When the reaction GeH3* → GeH* + H2(g) (elimination from an adsorbed fragment; the group's H leaves with one of its own H atoms) at two bonded surface atoms (Si-GeH3 and Si-H) on otherwise H-saturated Si(110) (1.25 nm² cell) is calculated with rev-vdW-DF2//r2SCAN+rVV10 (remark: not checked against measurements; a higher saddle may lie on the way; the saddle covers only part of the step; the surface rearranged as it relaxed), the activation barrier is 1.53 eV and the reverse barrier (from the adsorbed products) is 0.53 eV.

When the reaction NH2* + Si(OH)(OtBu)3 → C12H27O4Si* + NH3 (Si(OH)(OtBu)3 = tris(tert-butoxy)(hydroxy)silane) on amorphous Si3N4 with 4.3 NH2 and 4.3 NH per nm² (1.16 nm² cell) is calculated with rev-vdW-DF2//r2SCAN+rVV10 (remark: r2SCAN+rVV10 missed its lab check on barriers; a lower path may exist; crowded by its periodic images; its edge-sharing tetrahedra may be unusually reactive; one patch of a glass that a learned potential made; the slab has a lower form), the activation barrier (from the adsorbed state) is 1.12 eV and the transition-state energy (relative to the separated reactants) is -0.19 eV.

When the etch step (*O)3SiBr + H2O(g) → (*O)2SiBr(OH) + *OH (H2O breaking the Si-O back bond) on SiO₂(101) surface in the α-cristobalite phase with a silanol number of 4.9 OH/nm² (single silanols) (1.63 nm² cell) is calculated with HSE06-D3(BJ)//r2SCAN+rVV10 with a ωB97M-V cluster correction (remark: r2SCAN+rVV10 missed its lab check on barriers; a lower path may exist), the activation barrier (from the adsorbed state) is 1.95 eV, the transition-state energy (relative to the separated reactants) is 1.35 eV and the reverse barrier is 0.28 eV.

When the reaction Ge-H* + PCl3 → Ge-Cl* + PHCl2 on Si0.5Ge0.5(100)-(2×1), with one H on each dimer atom (1.22 nm² cell) is calculated with optB88-vdW//r2SCAN+rVV10 (remark: r2SCAN+rVV10 missed its lab check on barriers; a lower path may exist; one random arrangement of the alloy), the activation barrier (from the adsorbed state) is 1.07 eV and the transition-state energy (relative to the separated reactants) is 0.64 eV.